Calculated properties

At the r2SCAN+rVV10 level, the (001) surface of tetragonal TlYS4 [I4/mcm] shows a γ_surf of 0.30 J m⁻². According to DFT-r2SCAN, the (211) surface of cubic La4Ir6O19 [I23] has a γ_surf of 1.41 J m⁻².